monoclinic hafnium dioxide (P2₁/c, no. 14), substitutional Al on the Hf site adjacent to H at an interstitial site (Al_Hf–Hᵢ), N↑ − N↓ equivalent to 1 μB at q = -1 and 0 μB at q = -2, higher-lying local minimum at q = -1 by r²SCAN (remark: one charge is never the lowest (negative U); it has rearranged away from the named sites; one vibration describes it poorly; such barriers missed their lab check, and real ones can be far lower) -> classical e⁻ capture barrier (CCD curve crossing, q_initial = -1) 0.09 eV, Marcus electron-capture barrier, q = -1 0.11 eV